Calculated properties

Calculations on Sr5La7Cu12O36 [C2] (compare: mixture) with DFT-LDA yield a LDA equilibrium volume of 10.75 Å3/atom and a LDA formation energy of -2.099 eV/atom.
Calculations on AlAcO₃ [Pm3̄m, #221] (compare: mixture) with DFT-LDA yield a LDA equilibrium volume of 11.08 Å3/atom and a LDA formation energy of -3.698 eV/atom.